Calculated properties

ordered Cd$_{0.5}$Hg$_{0.5}$S (Cm, monoclinic); LDA (remark: doubtful: it includes the strain energy of another functional's geometry); alloy formation enthalpy from the P63mc parent compounds CdS and HgS: 2.848 meV per atom
Cd$_2$HgS$_3$ (Cmc2$_1$, orthorhombic); r²SCAN; alloy formation enthalpy from the P63mc parent compounds CdS and HgS: 2.648 meV per atom
CdHg5S6 (P31m); rev-vdW-DF2; alloy formation enthalpy from the P63mc parent compounds CdS and HgS: 1.922 meV per atom